First-principles data

SrEr2O4 in Pnma | HSE06 hybrid DFT (remark: 4f levels left out) | computed direct band gap: 5.33 eV | computed E_g^SOC: 5.31 eV
orthorhombic LiBiSiO4 in Pnma, No. 62 | r2SCAN meta-GGA | computed direct band gap: 4.28 eV
orthorhombic PbSc2S4 in Pnma, No. 62 | HSE06 hybrid DFT | computed direct band gap: 2.61 eV | computed E_g^SOC: 2.19 eV
defect chalcopyrite mercury gallium telluride | HSE06 hybrid DFT | computed direct band gap: 1.47 eV